Calculated properties

According to r2SCAN+rVV10, Cd(XeF2)(BF4)2 [P2_1/c] has an exfoliation energy per unit area of 19.4 meV/Å^2, an energy per atom required to isolate a layer from the bulk of 27 meV/atom and a monolayer ionization energy of 8.71 eV. At the DFT (r2SCAN) level, a dilute solid solution of bismuth in Zr2Ga3 [Fdd2] (remark: it replaces Ga) shows a solution energy at the solubility limit of 0.87 eV and a volume difference relative to the pure host of 11.7 Å³ per solute atom. At the hybrid DFT (HSE06) level, a complex of Al-site C and Al-site Ga in α-Al2O3 (remark: C_Al–Ga_Al(-5) can rearrange into a lower defect; C_Al–Ga_Al(-5) has rearranged away from the named sites; the host may rearrange around C_Al–Ga_Al(-5); some electrons of C_Al–Ga_Al(-5) may be the host's own; C_Al–Ga_Al(-5) may not be converged; the host may rearrange around C_Al(-3); some electrons of Ga_Al(-2) may be the host's own) shows an E_b (E_F at the CBM, positive if bound) of 1.59 eV. At the DFT (r2SCAN) level, the (0001) surface of Ba3Gd4O9 [R32] (ending in Gd over 3 O) shows an out-of-plane displacement of outer gadolinium atoms (positive away from the slab centre) of -0.35 Å. According to r2SCAN+rVV10, SrAl2SiS6(131) [C2/c] (top layer S, then Sr, from the bulk band edges) has a VBM depth below vacuum of 7.08 eV. At the DFT (r2SCAN) level, LaAg2Si2(101) [I4/mmm] (top layer Ag, then Si) shows a WF of 4.57 eV. At the DFT (r2SCAN) level, the (101) surface of Ca10Si6F [I-42m] (ending in half a plane of SiF over Ca) shows a surface formation energy of 1.01 J m-2. According to hybrid DFT (HSE06), the (101) surface of Hf3Ni4Sb4 [I-42m] (ending in Sb over Ni, from the bulk band edges) has an E_vac − E_CBM of 4.05 eV. According to DFT (r2SCAN), ScInO3(10-14) [R-3] (top layer O, then 2 O, from the bulk band edges) has a VBM depth below vacuum of 7.48 eV. According to r2SCAN+U, the (01-12) surface of Ba3MnNb2O9 [P-3m1] (ending in half a plane of O over BaNbO) has an isotropic part of the surface stress tensor (positive for tension) of 0.7 N/m. According to hybrid DFT (HSE06), O vacancy in YB3O6 [Ibam] (site 16k at 0.15 0.4 0.15) has a charge-state transition level (0/2+) referenced to the VBM of 3.45 eV, a charge-state transition level (0/2+) under the CBM of 3.48 eV, a charge-state transition level (-/0) referenced to the VBM of 6.08 eV, a charge-state transition level (-/0) under the CBM of 0.85 eV, a charge-state transition level (2-/-) referenced to the VBM of 6.41 eV and a charge-state transition level (2-/-) under the CBM of 0.52 eV. According to DD-RSH-CAM, Ca-site Li in Ca2BiGaO6 [P2_1/c] has a charge-state transition level (0/3+) referenced to the VBM of 1.68 eV, a charge-state transition level (0/3+) under the CBM of 1.93 eV, a charge-state transition level (-/0) referenced to the VBM of 1.83 eV and a charge-state transition level (-/0) under the CBM of 1.78 eV.